{"compound": "Gd5 Si3", "space_group": "P63/mcm, #193", "method": "PBEsol", "E_form [eV per atom]": -0.70}
{"compound": "CaFeSi2O6", "space_group": "C2/c", "method": "rVV10", "E_form [eV per atom]": -2.65, "observed": "formation enthalpy -2843.4 kJ/mol (hedenbergite, 298.15 K)"}
{"compound": "Ga2 S5 Sn2", "space_group": "Pna21, #33", "method": "r2SCAN+rVV10", "E_form [eV per atom]": -0.70}
{"compound": "Ba2 O8 V2 Zn1", "space_group": "P21/c, #14", "method": "PBE0", "E_form [eV per atom]": -2.72}